* InAl2P3, (010) film, about 12 Å thick ({110} on the underlying cubic axes): PBE+D3(BJ) E_vac − E_CBM 4.41 eV
* Ga2Al2As3Sb (Pmm2): DFT-PBEsol a 4.093 Å, b-axis length 8.197 Å, lattice parameter c 5.781 Å, mass density 4.622 g cm⁻³, average nearest-neighbour interatomic distance 2.482 Å, average distance from Al to its 4 nearest neighbors 2.511 Å